Compound	System	Method	Remark	E_seg at the most stable segregation site, relative to a substitutional site in bulk WSi2 (negative if bound) [eV]
Cl_W at the (211) twin boundary in C11b WSi2	solute coverage of one atom per 0.85 nm²	RPBE	not checked against measurements; the solute relaxes over 1 Å off that site	-2.07